compound, symmetry, system, functional, remark, principal component of A(¹⁷⁷Hf) with the smallest absolute value [MHz], intermediate-magnitude principal value of the ¹⁷⁷Hf hyperfine tensor [MHz], ¹⁷⁷Hf HFC principal value A_ii (greatest in magnitude) [MHz]
monoclinic HfO2, P21/c, "C on O's site next to W on Hf's site, charge -1, spin 1/2, on the O site with 4 Hf at a mean 2.20 Å, about C1 symmetry, nucleus: Hf with 7 O at 2.04 to 2.27 Å, 3.43 Å from the atom with the most spin", hybrid DFT (HSE06), hardly checked against measurements for such a metal; the isotropic part lacks core polarization, 16.0, 16.8, 17.6